Calculated properties

Within r²SCAN+SOC, BaZnSb2 (P4/nmm, tetragonal) (+1.6% isotropic strain within the (001) plane) (remark: doubtful) is found to have an electronic density of states near the Fermi level (within about 0.2 eV) of 0.146 states/eV per atom.
Ba2Lu2O5 (C2/m, monoclinic) was studied in PBEsol, where its mean atomic volume equals 17.5 Å³/atom.